Within DFT (r2SCAN), BiRh2Mg (space group No. 123) is found to have a mean Bader basin volume V_Bader of Mg of 5.4 Å3, a mean Bader basin volume V_Bader of Rh of 20.6 Å3 and a mean Bader basin volume V_Bader of Bi of 20.6 Å3.
Within r2SCAN+rVV10, ErCo(CN)6·4H2O (space group No. 63) is found to have a mean Bader basin volume V_Bader of Er of 12.4 Å3, a mean Bader basin volume V_Bader of Co of 7.7 Å3, a mean Bader basin volume V_Bader of C of 10.2 Å3, a mean Bader basin volume V_Bader of O of 18.7 Å3, a mean Bader basin volume V_Bader of N of 19.5 Å3 and a mean Bader basin volume V_Bader of H of 2.1 Å3.
Within DFT (r2SCAN), SnNb2Hf (space group No. 123) is found to have a mean Bader basin volume V_Bader of Hf of 16.0 Å3, a mean Bader basin volume V_Bader of Nb of 19.0 Å3 and a mean Bader basin volume V_Bader of Sn of 24.2 Å3.
Within DFT (r2SCAN), Zr4PrLa3O14 (space group No. 166) is found to have a mean Bader basin volume V_Bader of La of 18.2 Å3, a mean Bader basin volume V_Bader of Pr of 17.2 Å3, a mean Bader basin volume V_Bader of Zr of 10.2 Å3 and a mean Bader basin volume V_Bader of O of 14.5 Å3.
Within DFT (r2SCAN), Bi3Ti2Sb (space group No. 42) is found to have a mean Bader basin volume V_Bader of Ti of 12.9 Å3, a mean Bader basin volume V_Bader of Bi of 29.1 Å3 and a mean Bader basin volume V_Bader of Sb of 29.3 Å3.
Gd2H4Se (space group R-3m) was studied in DFT (r2SCAN), where its mean Bader basin volume V_Bader of Gd equals 15.9 Å3, its mean Bader basin volume V_Bader of H equals 8.0 Å3 and its mean Bader basin volume V_Bader of Se equals 27.5 Å3.
Within DFT (r2SCAN), Cu4PtPd (space group No. 216) is found to have a mean Bader basin volume V_Bader of Pd of 15.6 Å3, a mean Bader basin volume V_Bader of Pt of 18.3 Å3 and a mean Bader basin volume V_Bader of Cu of 10.4 Å3.
RuCo5La12 (space group No. 12) was studied in r2SCAN+rVV10, where its mean Bader basin volume V_Bader of La equals 32.0 Å3, its mean Bader basin volume V_Bader of Co equals 24.8 Å3 and its mean Bader basin volume V_Bader of Ru equals 30.7 Å3.